Computed values

m-ZrO2 (001) slab in vacuum (P21/c, 3 cation layers), clean slab
functional: r2SCAN+rVV10
remark: the same calculation in HSE06 missed its lab check; it may have no barrier to the lower form; only metastable; the k-mesh can miss a band edge
ionisation energy (from the bulk band edge, face with the higher vacuum level): 7.67 eV
ionisation energy (from the bulk band edge, face with the lower vacuum level): 7.44 eV

HNMe2 adsorbed on bare GaAs(110), non-dissociative adsorption, θ = 0.74 nm⁻²
functional: r2SCAN+rVV10
remark: this method missed its lab check
adsorption energy (negative if bound): -1.52 eV